## MgIr2Si (No. 225)
r2SCAN meta-GGA results
avg. Bader charge (Mg): 1.63 e
avg. Bader charge (Ir): -1.33 e
avg. Bader charge (Si): 1.03 e